Simulation summary

polar orthorhombic (Pca21) ZrO2 with Al on 12.5% of the cation sites and compensating vacancies on 3.12% of the O sites, with the dopants filling adjacent cation planes in turn, normal to the polar phase's b axis (stress-free, Zr28Al4O62 cell) was studied in r²SCAN+rVV10 (remark: the polar phase is strongly distorted), where its mean polar shift of the anions from ideal fluorite positions equals 0.151 Å.
Hf0.75Zr0.25O2:Al (Pca2₁, 12.5% cation-site substitution, 3.12% of O sites vacant for charge balance) (stress-free, one quasi-random Hf21Zr7Al4O62 cell) was studied in r²SCAN+rVV10, where its mean polar shift of the anions from ideal fluorite positions equals 0.194 Å.
Hf0.25Zr0.75O2:Ca (Pca2₁, 3.12% cation-site substitution, 1.56% of O sites vacant for charge balance) (stress-free, one quasi-random Zr24Hf7CaO63 cell) was studied in r²SCAN+rVV10, where its mean polar shift of the anions from ideal fluorite positions equals 0.275 Å.